Calculated properties

hexagonal tungsten carbide (#187), zirconium diffusion via vacancies, W-site substitutional–vacancy pair, vacancy also on the W site
functional: optB86b-vdW on r2SCAN geometries
remark: not checked against measurements; may not be converged with the cell's size
impurity–vacancy binding energy (positive if attractive): 0.62 eV